orthorhombic Pd3Cu3In2 [Pmmm], Cd_Pd defect (site 2 of 3), sublattice concentration 1/12; r2SCAN; a-axis lattice constant: 3.997 angstrom; unit-cell parameter b: 3.956 angstrom; cell length c: 7.665 angstrom; doped-site bond distance d_avg, averaged over the 12 nearest neighbours: 2.834 angstrom; atomic volume change ΔΩ/Ω_0: 1.524 %